Calculated properties

[r2SCAN+rVV10] initially bare monoclinic ZrO2(-111), after adsorbing 0.8 HCl per nm², 1.33 nm² cell (remark: from a provisional projection): ⟨ICOHP⟩ of H–O bonds, added H bound to 1 O = -9.26 eV, ICOBI bond index of the H–O bonds, averaged over added H with O coordination number 1 = 0.78
[r2SCAN+rVV10] initially bare wurtzite ZnO(101̄0) slab with 1.5 adsorbed HF per nm², 1.34 nm² cell (remark: from a provisional projection): ⟨ICOHP⟩ of H–O bonds, added H bound to 1 O = -8.94 eV, ICOBI bond index of the H–O bonds, averaged over added H with O coordination number 1 = 0.68
[r2SCAN+rVV10] a rearranged form of amorphous SiO2 with OH, after adsorbing 1.4 HF per nm², 1.45 nm² cell (remark: a rebuilt layer, which a real surface needn't reach; from a provisional projection; one patch of a glass that a learned potential made): ⟨ICOHP⟩ of H–O bonds, added H bound to 1 O = -9.25 eV, ICOBI bond index of the H–O bonds, averaged over added H with O coordination number 1 = 0.79